| crystal | space group | functional | result |
|---|---|---|---|
| WAl$_{12}$ | Im$\bar{3}$ | GGA-PBEsol | atomic volume 16.5 A^3/atom |
| Sc$_7$Hf$_{12}$ZrMo$_4$N$_{24}$ | C2 | r²SCAN | density 10.04 g/cm3; energy above the convex hull of competing phases 15 meV atom⁻¹; atomization energy per atom 6.98 eV per atom; N(E$_F$) 0.10 per eV per atom |
| rock-salt lead monoselenide | Fm$\bar{3}$m | RPA on RPBE's orbitals, for r2SCAN+rVV10's lowest face | E$_{surf}$ (RPA) 0.40 J/m^2 |
| Ba$_2$SiS$_3$F$_2$ | Pnma | r2SCAN+rVV10 | shear modulus 26 GPa; E 67 GPa |
| Ti$_6$C$_5$O | P4/mmm | GGA-PBEsol | atomic volume 9.8 A^3/atom |
| Y$_2$CdGa$_3$Ge | P$\bar{3}$m1 | r²SCAN | ΔH$_f$ -0.62 eV per atom |
| Pt$_3$Ga$_2$Si$_4$ | P4/mbm | r²SCAN | net spin moment 0.00 Bohr magnetons per atom |
| Ca$_2$SnSe$_3$ | C2/c | r²SCAN | ΔH$_f$ -1.66 eV per atom |
| NaBaCuSe$_2$ | Fddd | r²SCAN | density 5.19 g/cm3; energy above the convex hull of competing phases 140 meV atom⁻¹; atomization energy per atom 3.68 eV per atom |
| CaMgSnTe3 | P3m1 | HSE06 with spin-orbit coupling | difference between the direct and fundamental band gaps (HSE06+SOC) 0.29 eV; SOC-induced band gap narrowing (HSE06) 0.10 eV |
| AgInSeS | I2$_1$2$_1$2$_1$ | r2SCANh | net spin moment 0.00 Bohr magnetons per atom |
| SrLaCuTiO$_6$ | Pmma | r2SCAN+U | mass loss as O$_2$ in the first decomposition step 1.2 % |
| SnTe$_5$ | P2/m | r2SCAN+rVV10 | bulk modulus B$_0$ 39 GPa |
| BeAl$_2$GeN$_4$ | I$\bar{4}$2m | r²SCAN | ΔH$_f$ -1.16 eV per atom |
| W3Te3Se | R-3 | r2SCAN+rVV10 | shear modulus 18 GPa; E 47 GPa |
| Ni7Ir3 | C2/m | r²SCAN | maximum local moment m$_{max}$ 0.92 μB; magnetisation μ$_{0M}$ 0.79 T; Fermi-level spin polarization magnitude 56 %; energy of the lowest non-ferromagnetic order relative to the ferromagnetic state 20 meV per magnetic atom |
| HoSc$_3$Se | Cmcm | r²SCAN | particle elongation (Gibbs–Wulff construction) 1.15; flatness of the crystal's equilibrium form 1.06; proportion of the equilibrium particle surface occupied by the dominant facet type 19 %; weighted surface energy of the Wulff shape 1.02 J/m^2; formation energy of a 5 nm nanoparticle -0.488 eV per atom; sphericity of the equilibrium crystal shape 0.95 |
| MgIn$_3$As$_3$Te | C2/m | GGA-PBEsol | density 5.14 g/cm3; energy above the convex hull of competing phases 75 meV atom⁻¹; N(E$_F$) 0.13 per eV per atom |
| Sr$_2$Pd$_2$Zn | Immm | r²SCAN | net spin moment 0.00 Bohr magnetons per atom |
| (1 1 0) Cs$_3$Ga$_3$Te$_2$S$_4$ surface | C2/c | r²SCAN | E$_{surf}$ 0.11 J/m^2 |
| SrSc7As4S4 | R-3m | r²SCAN | γ (most stable face and termination) 0.62 J/m^2; work function of the most stable termination of the lowest-energy surface 3.07 eV |
| Pd$_2$Ti$_4$N$_3$ | P$\bar{3}$m1 | r²SCAN | net spin moment 0.00 Bohr magnetons per atom |
| Ba$_3$SbBO$_3$ | P6$_3$/mmc | r2SCAN+rVV10 | shear modulus 29 GPa; E 73 GPa |
| SrLa$_2$Al$_2$TiO$_9$ | P6$_3$/mmc | r²SCAN | theoretical minimum vertical gap between the valence and conduction bands 3.27 eV |